Computed values

formula	theory	remark	298 K activation enthalpy for the singlet channel measured from the separated-reactant asymptote [kJ/mol]
gas-phase oxidative addition Mo(EtCp)2 + CH3OH → MoH(CH3O)(EtCp)2	PW6B95-D3(BJ)//ωB97X-D3(BJ)	the same calculation in ωB97M-V missed its lab check on activation energies	40.8
protolytic ligand exchange Al(CH3CH(CH3)O)(CH3)2 + CH3OH → Al(CH3CH(CH3)O)(CH3O)(CH3) + CH4 in the gas phase	PW6B95-D3(BJ)//ωB97X-D3(BJ)	the same calculation in ωB97M-V missed its lab check on activation energies	-13.6